baddeleyite-type hafnia, Cu$_\text{i}$-Sr$_\text{Hf}$, lowest formation energy configuration for each q by hybrid DFT (HSE06) (remark: not checked against measurements) -> lowest principal value of the elastic dipole (positive if it expands the crystal) (charge +1, Fermi level at the valence band top) 19.6 eV, middle principal value of the elastic dipole (positive if it expands the crystal) (charge +1, Fermi level at the valence band top) 24.2 eV, highest principal value of the elastic dipole (positive if it expands the crystal) (charge +1, Fermi level at the valence band top) 34.4 eV